DFT results

r2SCAN+rVV10 gives ZrTeS (P2₁/m, #11) (orbitals: S Te Zr) a theoretical offset of the lowest direct gap above the band gap Eg in a free-standing single layer of 0.35 eV, an isolated-layer ionization energy IE (work function if metallic) of 5.18 eV, a vacuum level offset ΔE_vac between the two sides of an isolated layer of 0.00 eV, a theoretical ΔEg (free-standing 1L − bulk) of 0.12 eV and a net sheet magnetisation of a free-standing layer of 0 μB per nm².
r2SCAN predicts that interstitial Co in Ca2NiPtP2 (Pmc21) (remark: with one Ni atom pushed out of its site, with the framework broken) has an Eb of one added Co atom of -1.13 eV.